Computed values

Task: estimate the HSE06+D3 result for brookite TiO₂ in Pbca.
Answer: magnetic moment 0.00 μB/atom

Task: estimate the r2SCAN result for Mn₆Co₅Ga in Cmmm.
Answer: magnetic moment 2.26 μB/atom

Q: What does r2SCAN give for V₃Sb in Pm3̄m?
A: The magnetic moment is 0.00 μB/atom.

Task: estimate the r²SCAN+U result for SrMn₂O(PO₄)₂ in C2 (remark: the magnetic order is undecided).
Answer: magnetic moment 0.57 μB/atom

Task: estimate the r2SCAN result for Sc4PtTe in Pnma.
Answer: magnetic moment 0.00 μB/atom

Task: estimate the r2SCAN result for AgFeV2O7 in P-1.
Answer: magnetic moment 0.00 μB/atom

Task: estimate the r2SCAN result for Fe6CoSi in R-3m.
Answer: magnetic moment 2.12 μB/atom

Task: estimate the r²SCAN+rVV10 result for defect chalcopyrite HgAl₂Te₄.
Answer: magnetic moment 0.00 μB/atom